{"compound": "Sr2BN2Br", "space_group": "R-3m", "system": "V_Sr^{0}, 24-atom host supercell", "method": "HSE06@PBE", "calculated widest gap near the Fermi level [eV]": 2.345, "calculated gap between filled and empty levels [eV]": 1.024, "net spin moment of the cell [μB]": 2, "largest spin moment on one atom [μB]": 0.162}